ZrTi2O6 (space group No. 8); r²SCAN; single-crystal elastic constant C46 -5.9 GPa
La3NiGaS7 (space group No. 173); r²SCAN and HSE06; single-crystal elastic constant C11 105 GPa; single-crystal elastic constant C12 33.9 GPa; single-crystal elastic constant C13 48.4 GPa; single-crystal elastic constant C33 62.1 GPa; single-crystal elastic constant C44 35.0 GPa
Ge2O3(SO4) (space group No. 31); r²SCAN+rVV10 and r²SCAN; single-crystal elastic constant C11 126 GPa; single-crystal elastic constant C12 8.0 GPa; single-crystal elastic constant C13 51.4 GPa; single-crystal elastic constant C22 14.1 GPa; single-crystal elastic constant C23 7.5 GPa; single-crystal elastic constant C33 62.7 GPa
AgBS2 (space group No. 122); r²SCAN; single-crystal elastic constant C11 152 GPa; single-crystal elastic constant C12 81.7 GPa; single-crystal elastic constant C13 82.4 GPa; single-crystal elastic constant C33 110 GPa; single-crystal elastic constant C44 18.8 GPa; single-crystal elastic constant C66 43.9 GPa
SrAg2SiS4 (space group No. 23); r²SCAN; single-crystal elastic constant C44 21.8 GPa; single-crystal elastic constant C55 21.5 GPa; single-crystal elastic constant C66 21.0 GPa
HfSnO4 (space group I-4m2); r²SCAN; single-crystal elastic constant C11 339 GPa; single-crystal elastic constant C12 99.1 GPa; single-crystal elastic constant C13 139 GPa; single-crystal elastic constant C33 235 GPa; single-crystal elastic constant C44 29.7 GPa; single-crystal elastic constant C66 40.0 GPa
Cd2TeS (space group I-42d); r²SCAN+rVV10 and r²SCAN; single-crystal elastic constant C11 63.0 GPa; single-crystal elastic constant C12 46.0 GPa; single-crystal elastic constant C13 46.6 GPa; single-crystal elastic constant C33 63.0 GPa; single-crystal elastic constant C44 22.5 GPa; single-crystal elastic constant C66 20.7 GPa
β-LiAsSe2; r²SCAN; single-crystal elastic constant C46 0.0 GPa
HgBeS2 (space group Cm); r²SCAN; single-crystal elastic constant C11 132 GPa; single-crystal elastic constant C12 35.3 GPa; single-crystal elastic constant C13 53.8 GPa; single-crystal elastic constant C22 113 GPa; single-crystal elastic constant C23 58.2 GPa; single-crystal elastic constant C33 137 GPa
ZnCr2SnO6 (space group No. 146); r²SCAN+U and HSE06; single-crystal elastic constant C11 358 GPa; single-crystal elastic constant C12 164 GPa; single-crystal elastic constant C13 137 GPa; single-crystal elastic constant C33 285 GPa; single-crystal elastic constant C44 99.3 GPa; single-crystal elastic constant C14 1.5 GPa
ZnInAsTe (space group No. 160); r²SCAN+rVV10 and r²SCAN; single-crystal elastic constant C11 97.9 GPa; single-crystal elastic constant C12 38.6 GPa; single-crystal elastic constant C13 31.5 GPa; single-crystal elastic constant C33 103 GPa; single-crystal elastic constant C44 21.6 GPa; single-crystal elastic constant C14 -8.2 GPa
ZnSn2Se4 (space group No. 5); r²SCAN+rVV10 and r²SCAN; single-crystal elastic constant C11 50.7 GPa; single-crystal elastic constant C12 22.9 GPa; single-crystal elastic constant C13 17.5 GPa; single-crystal elastic constant C22 28.7 GPa; single-crystal elastic constant C23 26.3 GPa; single-crystal elastic constant C33 95.7 GPa
Cs2Al2Si3O10 (space group No. 43); r²SCAN; single-crystal elastic constant C44 20.7 GPa; single-crystal elastic constant C55 18.2 GPa; single-crystal elastic constant C66 41.4 GPa
Lu3Y13O24 (space group No. 5); r²SCAN; single-crystal elastic constant C46 -0.4 GPa
ordered ZnSe0.5S0.5 (space group No. 115); r²SCAN; single-crystal elastic constant C11 124 GPa; single-crystal elastic constant C12 32.8 GPa; single-crystal elastic constant C13 58.2 GPa; single-crystal elastic constant C33 98.3 GPa; single-crystal elastic constant C44 44.9 GPa; single-crystal elastic constant C66 20.1 GPa
Ca5Zr3F22 (space group No. 18); r²SCAN; single-crystal elastic constant C44 67.5 GPa; single-crystal elastic constant C55 32.4 GPa; single-crystal elastic constant C66 41.1 GPa
Cu2InBS4 (space group I-4); r²SCAN; single-crystal elastic constant C16 -2.4 GPa
Mg2MnSe3 (space group No. 44); r²SCAN+rVV10 and HSE06; single-crystal elastic constant C11 78.6 GPa; single-crystal elastic constant C12 31.7 GPa; single-crystal elastic constant C13 46.0 GPa; single-crystal elastic constant C22 78.8 GPa; single-crystal elastic constant C23 46.5 GPa; single-crystal elastic constant C33 64.6 GPa
CaLaAl3O7 (space group No. 35); r²SCAN; single-crystal elastic constant C44 47.2 GPa; single-crystal elastic constant C55 45.2 GPa; single-crystal elastic constant C66 59.1 GPa
Dy3GaO6 (space group No. 36); r²SCAN; single-crystal elastic constant C44 62.5 GPa; single-crystal elastic constant C55 54.7 GPa; single-crystal elastic constant C66 53.4 GPa
TlBSe3 (space group No. 9); r²SCAN; single-crystal elastic constant C44 5.3 GPa; single-crystal elastic constant C55 13.7 GPa; single-crystal elastic constant C66 9.4 GPa; single-crystal elastic constant C15 -5.8 GPa; single-crystal elastic constant C25 0.6 GPa; single-crystal elastic constant C35 -16.5 GPa
ZnO (space group No. 160); r²SCAN; single-crystal elastic constant C11 213 GPa; single-crystal elastic constant C12 129 GPa; single-crystal elastic constant C13 110 GPa; single-crystal elastic constant C33 231 GPa; single-crystal elastic constant C44 36.3 GPa; single-crystal elastic constant C14 -11.6 GPa
Bi2MgHfO6 (space group No. 146); r²SCAN; single-crystal elastic constant C11 183 GPa; single-crystal elastic constant C12 93.1 GPa; single-crystal elastic constant C13 32.2 GPa; single-crystal elastic constant C33 133 GPa; single-crystal elastic constant C44 35.7 GPa; single-crystal elastic constant C14 24.1 GPa
CdZn3O4 (space group Pmn21); r²SCAN; single-crystal elastic constant C44 31.0 GPa; single-crystal elastic constant C55 31.6 GPa; single-crystal elastic constant C66 30.9 GPa
Cu2Ga2TeS3 (space group No. 5); r²SCAN; single-crystal elastic constant C11 123 GPa; single-crystal elastic constant C12 60.5 GPa; single-crystal elastic constant C13 44.1 GPa; single-crystal elastic constant C22 104 GPa; single-crystal elastic constant C23 59.2 GPa; single-crystal elastic constant C33 120 GPa
C4H8ClLiO2 (space group No. 19); r²SCAN+rVV10 and r²SCAN; single-crystal elastic constant C11 19.9 GPa; single-crystal elastic constant C12 9.5 GPa; single-crystal elastic constant C13 11.7 GPa; single-crystal elastic constant C22 15.7 GPa; single-crystal elastic constant C23 10.4 GPa; single-crystal elastic constant C33 33.8 GPa
ScGaO3 (space group P63cm); r²SCAN; single-crystal elastic constant C11 295 GPa; single-crystal elastic constant C12 150 GPa; single-crystal elastic constant C13 142 GPa; single-crystal elastic constant C33 325 GPa; single-crystal elastic constant C44 119 GPa
Ag2SiS3 (space group Cmc21); r²SCAN; single-crystal elastic constant C11 61.6 GPa; single-crystal elastic constant C12 51.6 GPa; single-crystal elastic constant C13 38.1 GPa; single-crystal elastic constant C22 92.1 GPa; single-crystal elastic constant C23 55.4 GPa; single-crystal elastic constant C33 92.0 GPa
Ag4CdGe2S7 (space group No. 9); r²SCAN; single-crystal elastic constant C44 13.1 GPa; single-crystal elastic constant C55 19.6 GPa; single-crystal elastic constant C66 12.8 GPa; single-crystal elastic constant C15 4.6 GPa; single-crystal elastic constant C25 -2.5 GPa; single-crystal elastic constant C35 5.1 GPa
Ba2SmInSe5 (space group No. 36); r²SCAN+rVV10 and r²SCAN; single-crystal elastic constant C44 19.6 GPa; single-crystal elastic constant C55 34.2 GPa; single-crystal elastic constant C66 25.3 GPa
FeZr2S4 (space group No. 8); r²SCAN and PBEsol+U; single-crystal elastic constant C46 -17.9 GPa
Sr2ScAlSe5 (space group No. 36); r²SCAN+rVV10 and r²SCAN; single-crystal elastic constant C11 109 GPa; single-crystal elastic constant C12 26.0 GPa; single-crystal elastic constant C13 31.4 GPa; single-crystal elastic constant C22 66.5 GPa; single-crystal elastic constant C23 36.3 GPa; single-crystal elastic constant C33 67.6 GPa